Relaxed structures from a DFT study of interstitial Ru at the 90° Shockley partial in Si (Fd-3m)

They can include metastable forms and reference structures, such as a clean host or a free molecule. Learned potentials proposed many of the starting structures, and made any amorphous part.

The defect in the dipole's cell (RuSi576, charge -2), relaxed in r2SCAN:
577
Lattice="18.8433 -18.9121 -0.0004 21.0148 18.9121 -0.0003 0 0 15.3992" pbc="T T T"
Si 16.468 -12.983 0.028
Si 23.087 -12.987 0.043
Si 18.68 -12.196 0.03
Si 25.258 -12.15 0.043
Si 11.931 -9.854 0.02
Si 25.228 -9.815 0.002
Si 7.473 -6.663 0.042
Si 9.703 -5.794 0.04
Si 31.809 -2.832 0.038
Ru 29.599 -1.46 0.048
Si 30.757 3.364 0.03
Si 30.728 5.78 0.021
Si 32.956 6.661 0.027
Si 26.253 9.048 0.004
Si 28.493 9.85 0.023
Si 15.17 12.172 0.006
Si 21.753 12.212 0.024
Si 17.346 13.003 0.015
Si 23.969 12.997 0.037
Si 17.252 15.355 0.046
Si 21.014 -16.15 0.082
Si 16.571 -15.342 0.057
Si 9.693 -3.376 0.063
Si 5.07 -2.75 0.093
Si 38.018 -0.384 0.106
Si 35.792 0.42 0.11
Si 35.379 2.767 0.056
Si 8.646 2.9 0.129
Si 4.345 3.571 0.092
Si 23.873 15.358 0.07
Si 19.431 16.162 0.057
Si 31.678 -0.489 0.156
Si 4.749 -0.392 0.239
Si 2.497 0.405 0.156
Si 9.089 0.621 0.527
Si 11.354 0.631 1.43
Si 15.733 -0.397 1.705
Si 13.143 -3.477 1.827
Si 15.442 -2.743 1.83
Si 22.388 -0.381 1.812
Si 17.992 0.396 1.777
Si 24.644 0.403 1.793
Si 18.278 2.745 1.831
Si 11.773 2.913 1.79
Si 13.987 3.598 1.813
Si 15.326 -12.205 1.949
Si 15.297 -9.837 1.921
Si 21.948 -9.841 1.925
Si 28.52 -9.789 1.883
Si 17.527 -9.052 1.917
Si 10.812 -9.034 1.947
Si 24.142 -9.031 1.923
Si 30.745 -6.791 1.909
Si 17.557 -6.691 1.882
Si 24.165 -6.687 1.894
Si 32.921 -5.968 1.931
Si 13.08 -5.858 1.878
Si 19.788 -5.898 1.883
Si 26.365 -5.905 1.886
Si 26.426 -3.566 1.883
Si 19.894 -3.539 1.851
Si 28.639 -2.905 1.937
Si 22.128 -2.732 1.856
Si 24.97 2.747 1.862
Si 20.515 3.549 1.85
Si 27.276 3.479 1.876
Si 14.051 5.937 1.852
Si 20.627 5.909 1.878
Si 27.333 5.855 1.903
Si 29.596 6.617 1.937
Si 16.256 6.709 1.872
Si 22.862 6.698 1.891
Si 9.686 6.806 1.871
Si 29.608 9.022 1.946
Si 16.278 9.054 1.902
Si 22.896 9.062 1.918
Si 11.908 9.807 1.887
Si 25.129 9.844 1.931
Si 18.476 9.857 1.912
Si 18.44 12.211 1.941
Si 17.704 -16.141 1.992
Si 19.899 -15.348 2
Si 13.104 -13.014 1.956
Si 19.791 -12.992 1.962
Si 21.986 -12.195 1.963
Si 10.824 -6.628 1.953
Si 6.318 -5.891 1.972
Si 32.845 -3.639 1.958
Si 6.246 -3.518 2.007
Si 34.991 -2.761 1.969
Si 8.465 -2.651 2.023
Si 34.756 -0.397 2.038
Si 39.05 0.413 2.048
Si 31.987 2.663 1.979
Si 5.441 2.769 2.029
Si 34.198 3.531 1.976
Si 7.568 3.664 2.041
Si 7.509 5.996 1.974
Si 25.105 12.215 1.958
Si 20.64 13.004 1.952
Si 20.539 15.36 1.983
Si 22.737 16.152 2.001
Si 1.434 -0.397 2.075
Si 32.532 0.349 2.135
Si 29.326 -0.639 2.224
Si 5.811 0.421 2.193
Si 8.088 -0.312 2.385
Si 12.37 -0.305 3.425
Si 14.661 0.405 3.605
Si 12.021 -2.648 3.743
Si 19.059 -0.399 3.714
Si 25.647 -0.392 3.738
Si 27.883 0.336 3.747
Si 21.305 0.409 3.734
Si 14.993 2.749 3.731
Si 10.773 3.762 3.741
Si 18.637 -9.844 3.847
Si 14.163 -9.056 3.842
Si 20.849 -9.049 3.845
Si 27.418 -9.044 3.812
Si 14.192 -6.674 3.808
Si 20.877 -6.691 3.813
Si 27.417 -6.726 3.809
Si 29.639 -6.064 3.828
Si 16.445 -5.906 3.802
Si 23.088 -5.885 3.814
Si 29.66 -3.768 3.829
Si 16.543 -3.542 3.762
Si 23.178 -3.529 3.793
Si 18.802 -2.752 3.771
Si 25.39 -2.741 3.795
Si 28.354 2.665 3.818
Si 21.599 2.759 3.775
Si 17.215 3.54 3.758
Si 23.863 3.547 3.786
Si 17.321 5.898 3.792
Si 23.967 5.909 3.815
Si 10.779 6.068 3.783
Si 13 6.739 3.785
Si 19.536 6.7 3.806
Si 26.222 6.676 3.829
Si 13.004 9.056 3.809
Si 19.569 9.059 3.834
Si 15.196 9.848 3.83
Si 21.785 9.85 3.846
Si 21.013 -16.153 3.933
Si 16.558 -15.352 3.909
Si 16.459 -12.993 3.88
Si 23.085 -12.991 3.894
Si 18.672 -12.204 3.881
Si 25.255 -12.156 3.893
Si 11.925 -9.863 3.87
Si 25.223 -9.823 3.852
Si 7.474 -6.664 3.891
Si 9.703 -5.793 3.89
Si 9.694 -3.376 3.912
Si 31.781 -2.881 3.885
Si 5.07 -2.751 3.944
Si 31.229 -0.602 3.875
Si 35.365 2.75 3.909
Si 30.706 3.36 3.874
Si 4.343 3.568 3.943
Si 30.708 5.777 3.868
Si 32.942 6.648 3.876
Si 26.251 9.054 3.855
Si 28.494 9.849 3.873
Si 15.163 12.185 3.861
Si 21.753 12.21 3.874
Si 17.341 13.008 3.869
Si 23.97 12.996 3.887
Si 17.239 15.359 3.897
Si 23.874 15.356 3.921
Si 19.42 16.161 3.91
Si 37.977 -0.39 3.972
Si 2.494 0.402 4.013
Si 35.731 0.398 3.994
Si 8.648 2.899 3.979
Si 4.748 -0.393 4.093
Si 9.094 0.62 4.376
Si 11.358 0.631 5.279
Si 28.988 -0.541 5.599
Si 15.733 -0.397 5.558
Si 17.99 0.395 5.633
Si 11.774 2.913 5.64
Si 28.519 -9.793 5.732
Si 30.739 -6.8 5.744
Si 17.551 -6.698 5.733
Si 24.154 -6.695 5.743
Si 13.079 -5.859 5.728
Si 19.781 -5.904 5.734
Si 26.355 -5.921 5.73
Si 26.426 -3.585 5.711
Si 13.143 -3.477 5.677
Si 19.881 -3.544 5.706
Si 28.624 -2.852 5.703
Si 15.441 -2.744 5.68
Si 22.111 -2.736 5.713
Si 22.351 -0.382 5.672
Si 24.589 0.411 5.665
Si 18.279 2.744 5.682
Si 24.948 2.753 5.718
Si 20.515 3.549 5.703
Si 27.249 3.498 5.737
Si 13.989 3.596 5.665
Si 14.053 5.934 5.706
Si 20.627 5.908 5.73
Si 16.257 6.708 5.72
Si 22.862 6.698 5.744
Si 9.686 6.804 5.721
Si 16.278 9.054 5.75
Si 11.908 9.801 5.736
Si 17.699 -16.146 5.84
Si 19.894 -15.352 5.849
Si 13.079 -13.046 5.803
Si 19.787 -12.996 5.811
Si 15.307 -12.225 5.797
Si 21.983 -12.199 5.812
Si 15.287 -9.852 5.771
Si 21.943 -9.846 5.775
Si 17.518 -9.062 5.767
Si 10.81 -9.035 5.797
Si 24.136 -9.037 5.772
Si 10.824 -6.629 5.803
Si 32.905 -5.953 5.784
Si 6.319 -5.891 5.821
Si 32.847 -3.613 5.822
Si 34.985 -2.739 5.822
Si 31.916 2.628 5.806
Si 34.152 3.487 5.819
Si 27.323 5.87 5.76
Si 7.509 5.995 5.824
Si 29.591 6.614 5.792
Si 29.607 9.021 5.798
Si 22.896 9.061 5.769
Si 25.129 9.845 5.783
Si 18.476 9.856 5.762
Si 18.439 12.211 5.79
Si 25.106 12.215 5.809
Si 20.639 13.003 5.802
Si 20.536 15.359 5.831
Si 22.734 16.15 5.85
Si 6.247 -3.518 5.857
Si 8.467 -2.652 5.872
Si 1.423 -0.401 5.928
Si 34.553 -0.395 5.874
Si 32.174 0.247 5.894
Si 39.032 0.406 5.899
Si 5.443 2.768 5.878
Si 7.569 3.664 5.891
Si 5.818 0.421 6.041
Si 8.093 -0.312 6.233
Si 12.37 -0.305 7.276
Si 27.876 0.308 7.463
Si 14.661 0.403 7.457
Si 29.634 -6.055 7.65
Si 29.623 -3.755 7.619
Si 16.539 -3.543 7.615
Si 23.185 -3.533 7.639
Si 18.796 -2.753 7.625
Si 25.402 -2.743 7.629
Si 12.021 -2.648 7.593
Si 19.056 -0.399 7.574
Si 25.633 -0.389 7.586
Si 21.302 0.409 7.604
Si 14.994 2.747 7.582
Si 21.595 2.76 7.632
Si 17.216 3.54 7.61
Si 23.857 3.548 7.648
Si 10.773 3.762 7.591
Si 17.321 5.897 7.642
Si 10.779 6.068 7.634
Si 13 6.741 7.637
Si 16.453 -12.998 7.726
Si 23.085 -12.991 7.743
Si 18.667 -12.207 7.729
Si 25.256 -12.155 7.742
Si 11.923 -9.866 7.719
Si 18.634 -9.847 7.696
Si 25.223 -9.823 7.7
Si 14.161 -9.058 7.691
Si 20.847 -9.051 7.695
Si 27.417 -9.045 7.66
Si 7.474 -6.663 7.742
Si 14.191 -6.676 7.657
Si 20.875 -6.693 7.664
Si 27.415 -6.728 7.652
Si 16.444 -5.907 7.653
Si 23.087 -5.888 7.664
Si 9.703 -5.793 7.74
Si 28.351 2.639 7.651
Si 35.35 2.746 7.748
Si 30.704 3.346 7.723
Si 30.706 5.768 7.723
Si 23.964 5.91 7.67
Si 32.939 6.643 7.725
Si 19.537 6.699 7.657
Si 26.219 6.678 7.688
Si 13.002 9.059 7.661
Si 19.569 9.057 7.683
Si 26.25 9.056 7.709
Si 15.195 9.848 7.676
Si 21.786 9.849 7.697
Si 28.493 9.85 7.724
Si 15.159 12.184 7.702
Si 21.755 12.209 7.723
Si 17.337 13.01 7.714
Si 23.97 12.996 7.737
Si 17.24 15.363 7.74
Si 21.014 -16.153 7.78
Si 16.548 -15.358 7.753
Si 9.695 -3.377 7.762
Si 31.747 -2.868 7.755
Si 5.071 -2.752 7.792
Si 37.926 -0.394 7.804
Si 35.651 0.387 7.799
Si 8.648 2.899 7.829
Si 4.345 3.569 7.792
Si 23.874 15.355 7.769
Si 19.419 16.162 7.757
Si 4.755 -0.394 7.938
Si 2.505 0.403 7.852
Si 31.221 -0.587 7.975
Si 9.094 0.621 8.226
Si 11.357 0.631 9.129
Si 29.05 -0.591 9.227
Si 15.732 -0.398 9.411
Si 13.142 -3.477 9.528
Si 28.652 -2.884 9.533
Si 15.44 -2.744 9.534
Si 22.372 -0.384 9.535
Si 17.989 0.395 9.49
Si 24.62 0.405 9.533
Si 18.278 2.745 9.535
Si 11.774 2.913 9.491
Si 13.989 3.595 9.515
Si 15.316 -12.216 9.647
Si 15.291 -9.845 9.62
Si 21.948 -9.841 9.624
Si 28.519 -9.788 9.582
Si 17.522 -9.058 9.616
Si 10.811 -9.035 9.646
Si 24.142 -9.031 9.621
Si 30.729 -6.773 9.585
Si 17.553 -6.695 9.583
Si 24.163 -6.686 9.592
Si 32.91 -5.963 9.632
Si 13.08 -5.859 9.578
Si 19.784 -5.901 9.585
Si 26.367 -5.911 9.575
Si 26.433 -3.572 9.557
Si 19.886 -3.542 9.554
Si 22.119 -2.736 9.56
Si 24.958 2.748 9.571
Si 20.514 3.549 9.559
Si 27.264 3.473 9.588
Si 14.053 5.933 9.555
Si 20.627 5.909 9.582
Si 27.33 5.853 9.608
Si 29.592 6.616 9.642
Si 16.257 6.708 9.568
Si 22.861 6.698 9.598
Si 9.687 6.807 9.571
Si 29.607 9.022 9.647
Si 16.279 9.052 9.595
Si 22.896 9.061 9.621
Si 11.902 9.821 9.581
Si 25.128 9.846 9.636
Si 18.476 9.856 9.609
Si 18.44 12.211 9.633
Si 20.639 13.003 9.648
Si 17.7 -16.143 9.682
Si 19.896 -15.349 9.695
Si 13.09 -13.028 9.653
Si 19.79 -12.993 9.658
Si 21.986 -12.196 9.66
Si 10.824 -6.629 9.652
Si 6.319 -5.891 9.672
Si 32.85 -3.63 9.665
Si 6.247 -3.518 9.706
Si 34.989 -2.755 9.673
Si 8.467 -2.652 9.722
Si 39.04 0.409 9.71
Si 31.952 2.647 9.666
Si 5.444 2.77 9.727
Si 34.176 3.511 9.667
Si 7.569 3.665 9.741
Si 7.51 5.997 9.673
Si 25.106 12.216 9.66
Si 20.538 15.359 9.677
Si 22.736 16.151 9.696
Si 1.428 -0.399 9.756
Si 34.621 -0.405 9.762
Si 32.323 0.293 9.853
Si 5.818 0.422 9.889
Si 8.093 -0.312 10.083
Si 12.366 -0.305 11.126
Si 28.09 0.263 11.281
Si 14.657 0.404 11.308
Si 12.019 -2.649 11.443
Si 19.064 -0.398 11.427
Si 25.763 -0.391 11.409
Si 14.992 2.748 11.433
Si 10.772 3.763 11.441
Si 18.641 -9.839 11.546
Si 14.167 -9.051 11.541
Si 20.854 -9.044 11.544
Si 27.424 -9.031 11.51
Si 14.194 -6.671 11.507
Si 20.884 -6.686 11.513
Si 27.426 -6.709 11.504
Si 29.642 -6.013 11.5
Si 16.447 -5.904 11.503
Si 23.098 -5.88 11.513
Si 29.658 -3.702 11.486
Si 16.546 -3.541 11.465
Si 23.197 -3.523 11.484
Si 18.805 -2.751 11.477
Si 25.416 -2.732 11.476
Si 21.315 0.407 11.46
Si 28.399 2.626 11.498
Si 21.603 2.758 11.484
Si 17.213 3.542 11.46
Si 23.868 3.542 11.502
Si 17.32 5.899 11.491
Si 23.968 5.906 11.521
Si 10.779 6.069 11.483
Si 12.998 6.744 11.482
Si 19.535 6.701 11.507
Si 26.226 6.668 11.536
Si 13.001 9.064 11.502
Si 19.568 9.06 11.532
Si 15.198 9.841 11.523
Si 21.785 9.851 11.547
Si 15.168 12.175 11.548
Si 21.014 -16.15 11.628
Si 16.566 -15.345 11.602
Si 16.464 -12.986 11.575
Si 23.088 -12.987 11.592
Si 18.677 -12.199 11.578
Si 25.258 -12.149 11.592
Si 11.929 -9.857 11.569
Si 25.229 -9.814 11.55
Si 7.473 -6.664 11.592
Si 9.703 -5.794 11.589
Si 9.693 -3.377 11.612
Si 31.798 -2.861 11.606
Si 5.071 -2.75 11.641
Si 38.002 -0.388 11.638
Si 35.767 0.409 11.63
Si 35.373 2.761 11.597
Si 30.732 3.373 11.572
Si 4.345 3.571 11.641
Si 30.718 5.786 11.572
Si 32.951 6.657 11.576
Si 26.253 9.049 11.557
Si 28.493 9.848 11.574
Si 21.753 12.211 11.571
Si 17.344 13.003 11.561
Si 23.969 12.998 11.586
Si 17.244 15.353 11.593
Si 23.875 15.358 11.618
Si 19.425 16.16 11.605
Si 2.497 0.405 11.694
Si 8.647 2.9 11.679
Si 4.749 -0.392 11.784
Si 31.376 -0.565 11.883
Si 9.092 0.621 12.077
Si 11.355 0.631 12.98
Si 29.208 -0.579 13.134
Si 15.729 -0.397 13.259
Si 17.985 0.397 13.335
Si 11.773 2.913 13.34
Si 28.52 -9.785 13.431
Si 30.743 -6.776 13.419
Si 17.561 -6.687 13.432
Si 24.168 -6.684 13.443
Si 13.08 -5.858 13.428
Si 19.793 -5.895 13.434
Si 26.369 -5.901 13.427
Si 26.428 -3.563 13.409
Si 13.142 -3.477 13.377
Si 19.902 -3.537 13.405
Si 28.639 -2.896 13.402
Si 15.441 -2.743 13.382
Si 22.139 -2.731 13.411
Si 22.425 -0.383 13.369
Si 24.703 0.392 13.365
Si 18.277 2.746 13.383
Si 24.984 2.739 13.419
Si 27.292 3.451 13.44
Si 13.986 3.599 13.364
Si 20.514 3.551 13.405
Si 14.051 5.938 13.403
Si 20.626 5.91 13.43
Si 16.256 6.708 13.419
Si 22.861 6.699 13.445
Si 9.686 6.809 13.42
Si 16.279 9.052 13.447
Si 11.905 9.818 13.426
Si 17.706 -16.139 13.535
Si 19.901 -15.346 13.546
Si 13.111 -13.002 13.503
Si 19.793 -12.99 13.509
Si 15.333 -12.198 13.497
Si 21.988 -12.193 13.511
Si 15.301 -9.832 13.47
Si 21.95 -9.839 13.474
Si 10.812 -9.033 13.497
Si 17.53 -9.049 13.466
Si 24.144 -9.028 13.472
Si 10.824 -6.628 13.503
Si 32.926 -5.977 13.479
Si 6.318 -5.89 13.521
Si 32.851 -3.652 13.519
Si 34.994 -2.765 13.524
Si 31.999 2.692 13.503
Si 34.21 3.546 13.52
Si 27.34 5.84 13.453
Si 7.509 5.999 13.523
Si 29.598 6.616 13.494
Si 29.609 9.021 13.498
Si 22.896 9.062 13.469
Si 25.129 9.844 13.483
Si 18.477 9.856 13.46
Si 18.441 12.21 13.486
Si 25.105 12.215 13.508
Si 20.641 13.004 13.499
Si 20.541 15.359 13.528
Si 22.738 16.152 13.546
Si 6.246 -3.517 13.556
Si 8.465 -2.651 13.572
Si 1.44 -0.396 13.612
Si 34.78 -0.398 13.577
Si 32.576 0.385 13.61
Si 39.059 0.415 13.573
Si 5.442 2.77 13.577
Si 7.568 3.666 13.59
Si 5.811 0.422 13.739
Si 8.088 -0.312 13.932
Si 12.366 -0.305 14.976
Si 28.089 0.32 15.099
Si 14.656 0.405 15.156
Si 16.546 -3.54 15.312
Si 23.216 -3.516 15.34
Si 18.805 -2.75 15.321
Si 25.439 -2.718 15.341
Si 12.02 -2.648 15.293
Si 19.071 -0.398 15.262
Si 25.794 -0.373 15.292
Si 21.324 0.407 15.283
Si 14.991 2.749 15.28
Si 21.605 2.758 15.325
Si 17.212 3.543 15.309
Si 23.87 3.542 15.338
Si 10.771 3.763 15.29
Si 17.319 5.9 15.342
Si 10.778 6.069 15.332
Si 12.997 6.747 15.332
Si 18.644 -9.836 15.396
Si 14.169 -9.049 15.391
Si 20.857 -9.041 15.395
Si 27.423 -9.033 15.361
Si 14.195 -6.669 15.357
Si 20.888 -6.682 15.363
Si 27.418 -6.709 15.357
Si 29.659 -6.089 15.364
Si 16.449 -5.902 15.351
Si 23.102 -5.875 15.364
Si 29.616 -3.811 15.355
Si 28.425 2.632 15.37
Si 23.969 5.905 15.364
Si 19.535 6.702 15.356
Si 26.227 6.667 15.377
Si 13.001 9.067 15.354
Si 19.568 9.06 15.383
Si 15.2 9.84 15.376
Si 21.784 9.852 15.396
